Simulation summary

When a neutral lanthanum vacancy defect (site 4 of 5) in La14InSn (P4/mmm) (32-atom host supercell, chemical potentials taken from the elemental phases) is calculated with PET-OMat-S (machine-learned potential), the formation enthalpy is 1.4 eV.

When a neutral Se interstitial in Hf4TiS4Se6 (P3m1) (45-atom cell, from the pure elements) is calculated with r2SCAN+rVV10+SOC (remark: doubtful: it includes the strain energy of another functional's geometry), the formation enthalpy is 1.9 eV.

When a neutral platinum self-interstitial in PtAu2 (I4/mmm) (Au-rich environment, 27 atoms per supercell) is calculated with r2SCAN+SOC (remark: doubtful: it includes the strain energy of another functional's geometry), the formation enthalpy is 5.7 eV.

We ran hybrid DFT (HSE06) on a neutral Ir vacancy (4-fold site) in Y2Ir3CoGa4 (P-4m2) (30-atom cell, from the pure elements) (remark: doubtful: it includes the strain energy of another functional's geometry) and found that its formation enthalpy is 1.5 eV.

When a neutral cadmium vacancy defect (site 1 of 2) in Mg3Cd2HgTe6 (Cm) (36-atom host supercell, chemical potentials taken from the elemental phases) is calculated with DFT (LDA) (remark: doubtful: it includes the strain energy of another functional's geometry), the formation enthalpy is 2.9 eV.

When a neutral carbon interstitial defect in HfZr4Ag (P4/mmm) (24-atom host supercell, chemical potentials taken from the elemental phases) is calculated with TM (remark: doubtful: it includes the strain energy of another functional's geometry), the formation enthalpy is -2.0 eV.

We ran r2SCAN+D3(BJ)-ATM on a neutral gold self-interstitial in Sr2Au3Bi (Fmmm) (36-atom host supercell, chemical potentials taken from the elemental phases) and found that its formation enthalpy is 0.9 eV.

We ran DFT (PBEsol) on a neutral copper interstitial defect in Zr6CoCl15 (Im-3m) (44-atom host supercell, chemical potentials taken from the elemental phases) (remark: doubtful) and found that its formation enthalpy is 2.1 eV.

We ran MACE-MPA-0 (machine-learned potential) on neutral antisite sulfur on the silver sublattice in NaAgGa2S4 (I-4) (32-atom host supercell, chemical potentials taken from the elemental phases) and found that its formation enthalpy is 1.6 eV.

When a neutral Sb-on-In antisite in BaIn2Sb (P4mm) (32-atom cell, from the pure elements) is calculated with DFT (r2SCAN), the formation enthalpy is 0.7 eV.

We ran DFT (r2SCAN) on a neutral carbon interstitial defect in CeIrAlH2 (P63/mmc) (30-atom host supercell, chemical potentials taken from the elemental phases) (remark: doubtful: it includes the strain energy of another functional's geometry) and found that its formation enthalpy is 1.9 eV.

We ran r2SCAN+D3(BJ)-ATM on a neutral fluorine vacancy defect in AsOF (Pna21) (24-atom host supercell, chemical potentials taken from the elemental phases) (remark: doubtful: it includes the strain energy of another functional's geometry) and found that its formation enthalpy is 4.3 eV.